Computed values

- Ru2I3Cl3 in Pm: r²SCAN+rVV10 magnetization M 0.00 μB per atom
- FeSn2V3(PO4)6 in P1: r²SCAN+U magnetization M 0.00 μB per atom
- PaPuO4 in R-3m: DFT (r2SCAN) magnetization M 0.00 μB per atom
- NiRh4 in R-3m: DFT (r2SCAN) magnetization M 0.24 μB per atom
- SrMnBi2 in I4/mmm: r²SCAN+rVV10 magnetization M 0.00 μB per atom
- Ce2Ir3Ge5 in Ibam: DFT (r2SCAN) magnetization M 0.00 μB per atom
- KNa2NiO2 in P21/c: DFT (r2SCAN) magnetization M 0.00 μB per atom
- CsHgCrBr6 in P312: r²SCAN+U+rVV10 magnetization M 0.00 μB per atom
- NbMn3Pt12 in P4/mmm: DFT (r2SCAN) magnetization M 0.00 μB per atom
- La3BiCu2O8 in P4mm: DFT (r2SCAN) magnetization M 0.00 μB per atom
- MoO2 in Fm-3m: r²SCAN+U magnetization M 0.67 μB per atom
- Fe4Ni3 in P-1: DFT (r2SCAN) magnetization M 1.91 μB per atom